DFT results

Na₂CsBN₂ (I4/mmm) by SCAN -> electron effective mass m* 0.37 mₑ
CaH₂CdO₂Cl₂ (P3m1) by r²SCAN -> electron effective mass m* 0.47 mₑ
TlMgLiO₃ (Imm2) by PBEsol -> electron effective mass m* 0.23 mₑ
Zn₂CdMgO₄ (P-42m) by PBEsol -> electron effective mass m* 0.16 mₑ